Simulation summary

CdHgSe2 (R3m) by PBEsol → volume 28.5 Å³ per atom
Cd₅SSe₃Te (R3m, #160), pressure: 2 GPa by r²SCAN → volume 28.3 Å³ per atom
Nb₆Cu₅Rh (C2/m, #12) by HSE06 → volume 14.9 Å³ per atom
AlIn₃N₂PAs (Cm, #8) by HSE06 → volume 19.4 Å³ per atom
MgAlGaO₄ (Cmc2₁, #36) by SOGGA11 → volume 9.1 Å³ per atom
Pt₃Ag₂Cu (P3̄m1, #164), uniaxially strained by +2% along [112̄0] by r²SCAN → volume 15.3 Å³ per atom
Ba₂HfTaO₆ (P4/mmm, #123) by PBEsol → volume 13.9 Å³ per atom
AgAu (Pmma, #51) by r²SCAN+SOC → volume 17.3 Å³ per atom
Li₅AgCu₄ (Cmmm, #65) by PBEsol → volume 13.4 Å³ per atom
Mg₂ScPd₂ (C2/m, #12) by WC → volume 17.4 Å³ per atom
SrMgAuAg (R3m, #160) by r²SCAN → volume 25.4 Å³ per atom
Ag5Sn (P-62m), -1% biaxial strain in the (0001) plane by HSE06 → volume 18.3 Å³ per atom
Ra2ZnSO6 (Fm-3m) by HSE06 → volume 12.6 Å³ per atom
CdLiVO₄ (Cmcm, #63), pressure: 5 GPa by r²SCAN → volume 11.7 Å³ per atom
CdZn₃SeTe₃ (R3m, #160) by Stillinger-Weber (force field) → volume 28.2 Å³ per atom
Ti₂HfC (P6₃/mmc, #194) by r²SCAN → volume 15.3 Å³ per atom
TaNbAsP (Pc, #7) by BLYP → volume 17.8 Å³ per atom
Sc₅Nb₂O₁₂ (C2/m, #12), ε_biax = -0.5% in the (100) plane by HSE06 → volume 11.4 Å³ per atom
MgAg₂SnSe₄ (P4̄2m, #111), uniaxially strained by +3% along [001] by PBEsol → volume 26.8 Å³ per atom
CaMgO2 (Pmmn), +2.4% biaxial strain in the (001) plane by BLYP → volume 12.6 Å³ per atom
Mg₂YNbO₆ (R3, #146) by r²SCAN+rVV10 → volume 11.5 Å³ per atom
BaV₂PdO₈ (P3̄, #147), ε_biax = +2% in the (112̄0) plane by vdW-DF2 → volume 15.7 Å³ per atom
Sc2Mn2NiRh3 (Fmmm) by PBEsol → volume 14.4 Å³ per atom
Pt₂NiSi₆ (P3̄m1, #164) by rSCAN → volume 15.1 Å³ per atom